Computed values

We ran HSE06 ΔSCF on an O atom (bonded to 2 Al at 1.75 to 1.77 Å and 1 Ga at 2.17 Å; 4.9 Å from the defect's centre; 1.8 Å into the amorphous Al2O3 from the interface) at an O vacancy (charge 0; 2.8 Å into the amorphous In3GaZn2O8 from the interface) in a stack of amorphous Al2O3 film on amorphous In3GaZn2O8 (remark: atoms' shifts narrowly missed their lab check; one small model of the interface; includes a wider rearrangement of the stack) and found that its O 1s binding energy shift relative to the average inside the defect-free amorphous Al2O3 is -0.10 eV. When an O atom (bonded to 3 In at 2.07 to 2.16 Å) in amorphous 3:1:1 indium-gallium-zinc oxide (defect-free, quenched sample 8) is calculated with LAK on r2SCAN geometries (remark: such values missed their lab check; a learned potential made the glass), the electric quadrupole coupling constant C_Q of the O-17 nucleus is 3.56 MHz. When the etch step (*O)2SiF2 + HF(g) + NH3(g) → (*O)SiF3 + *OH + NH3(g) (HF breaking the Si-O back bond, with NH3 as the proton's relay) on amorphous SiO2 surface bearing 4.1 OH per square nanometre (at a site where one Si atom starts bonded to F at 1.58, F at 1.58, O at 1.59, O at 1.61 Å, 1.45 nm² cell) is calculated with rev-vdW-DF2//r2SCAN+rVV10 (remark: r2SCAN+rVV10 missed its lab check on barriers; a barrierless path may exist; a higher saddle may lie on the way; one patch of a glass that a learned potential made; one site of one small amorphous model; the reference surface relaxed to a lower form; the saddle covers only a later part of the step; the surface is metastable, as it has a lower form), the transition-state energy relative to the initial state of the path is 0.78 eV and the energy of the TS referenced to the separated reactants is -1.04 eV. When MoOF4* → MoOF3* + F* on Mo(110) already carrying 10.7 × 10¹⁴ Si adatoms/cm² (1.12 nm² cell) is calculated with rev-vdW-DF2 (remark: this method missed its lab check on clean surfaces' barriers), the activation energy from the adsorbed reactant is 0.06 eV and the transition-state energy referenced to the vapor-phase reactant is -0.76 eV. We ran PBEsol on HSE06 geometries on Cu_i in diamond cubic Si [Fd-3m, No. 227] (charge 0, spin 1/2, about Td symmetry, nucleus: Si with 4 Si at 2.35 to 2.36 Å, 9.73 Å from the atom with the most spin, mean of 12 alike) (remark: probably depends on the cell's size; the isotropic part lacks core polarization) and found that its isotropic hyperfine constant a(²⁹Si) is -3.25 MHz and its b(²⁹Si) (A∥ = a + 2b) is -0.27 MHz. We ran transition-state theory with Eckart tunneling on PW6B95-D3(BJ)//ωB97X-D3(BJ) on the gas-phase ligand exchange Cu(dmap)2 + SiH2Cl2 → CuH(dmap) + SiHCl2OCH(CH2N(CH3)2)(CH3) (dmap: 1-dimethylamino-2-propoxide) (remark: not checked against measurements; overstated, as the saddle lies below the reactants) and found that its log10 of the high-pressure-limit rate constant (cm³ molecule⁻¹ s⁻¹) at 100 °C is -10.7, its log10 of the high-pressure-limit rate constant (cm³ molecule⁻¹ s⁻¹) at 200 °C is -11.6, its log10 of the high-pressure-limit rate constant (cm³ molecule⁻¹ s⁻¹) at 300 °C is -12.5 and its log10 of the high-pressure-limit rate constant (cm³ molecule⁻¹ s⁻¹) at 400 °C is -13.1. When N_i-P_N in wurtzite GaN (charge 0, spin 1/2, about Cs symmetry, nucleus: N with 4 Ga at 1.91 to 1.96 Å, 3.03 Å from the atom with the most spin, mean of 2 alike) is calculated with HSE06, the isotropic part of the nitrogen-14 hyperfine tensor is 9.50 MHz, the axial part b of the ¹⁴N hyperfine interaction (A∥ = a_iso + 2b) is 1.21 MHz, the e²Qq/h (¹⁴N) is -1.11 MHz, the η is 0.60, the Voronoi spin population of the atom is 0.026 electrons and the integrated s spin density inside the atomic PAW sphere is 0.003 electrons. When wet-etch cleavage of the Si-C bond of Si(OH)3-CH2F by HF2⁻ in water (cluster stand-in for an as-deposited or plasma-exposed low-k film) (3 further explicit waters, etchant at 1 mol/L, associative path) is calculated with ωB97M-V/C-PCM//B3LYP-D4 (remark: this method missed its lab check; B3LYP-D4 and ωB97M-V disagree, so the saddle may be misplaced), the Gibbs free energy barrier at 25 °C (largest rise from the reactants or any preceding minimum) is 136.7 kJ mol⁻¹ and the base-10 logarithm of the per-bond Eyring rate in s⁻¹ at 25 °C and an etchant concentration of 1 mol L⁻¹ is -11.2. We ran PBE0-D3(BJ)/SMD//B3LYP-D4 on Al–O bond cleavage in Al(OH)F(H2O)-OAl(OH)2(H2O) (a cluster model of Al2O3) by H3PO4 in aqueous solution (3 further explicit waters, etchant at 1 mol/L, a path on which the metal first binds the new group) (remark: this method missed its lab check; the metal has fewer neighbors than in many solids, so may react far more easily than its film; the metal may hold too few waters; ωB97M-V's barriers on metals are below measured ones; forms with a further bridge, which can be much lower, were left out) and found that its Gibbs free energy barrier at 25 °C (largest rise from the reactants or any preceding minimum) is 54.9 kJ mol⁻¹ and its base-10 logarithm of the per-bond Eyring rate in s⁻¹ at 25 °C and an etchant concentration of 1 mol L⁻¹ is 3.2. When an O atom (of a hydroxyl; neighbours Ga at 1.92 Å (which has 5 O), Zn at 2.00 Å (4 O), In at 2.35 Å (6 O); H at 1.008 Å; 1.01 Å from the defect) at interstitial H (charge +1; as a hydroxyl; nearest metals Zn at 2.4 Å, Ga at 2.4 Å, Zn at 2.6 Å, In at 2.7 Å and Ga at 2.8 Å) in amorphous In-Ga-Zn oxide (In:Ga:Zn = 1:1:4) is calculated with HSE06 ΔSCF on r2SCAN geometries (remark: a learned potential made the glass; includes a lasting rearrangement of the glass; without the cell's charged background, about 0.2 eV higher per unit of positive charge), the O 1s core-level shift (CLS) from the mean O binding energy in the pristine film is 2.17 eV. We ran HSE06 on Zr_Hf-Sn_Hf in monoclinic HfO2 (charge -1, spin 1/2, about C1 symmetry, nucleus: O with 3 Hf at 2.10 to 2.21 Å and 1 Sn at 2.35 Å, 2.35 Å from the atom with the most spin) (remark: this charge is never the stable one) and found that its isotropic ¹⁷O hyperfine constant A_iso is -61.2 MHz, its anisotropic part b of the ¹⁷O hyperfine interaction (A∥ = a_iso + 2b) is -6.14 MHz, its nuclear quadrupole coupling constant of ¹⁷O is -1.39 MHz, its η is 0.19, its Voronoi spin population of the atom is 0.055 electrons and its integrated s spin density inside the atomic PAW sphere is 0.007 electrons. When substitutional Ni at a Si site of the coincidence interface joining Si-terminated NiSi2(111) to N-terminated TiN(111) (one antisite atom per 0.88 nm², matched at 7:12 surface cells, rotated by 10.9°, TiN strained by -2.8% and -2.8%) is calculated with RPBE (remark: not checked against measurements; an idealized interface, with no sites tried inside the TiN), the impurity segregation energy at the most favourable site with respect to a substitutional lattice site in bulk NiSi2 (negative = exothermic) is 0.34 eV.